| Crystal | Space group | Method | Mean distance d_avg of the 4 nearest atoms from the Bi site [Å] |
|---|---|---|---|
| monoclinic Bi2HfBaO8 | C2/m, No. 12 | HSE06 | 2.027 |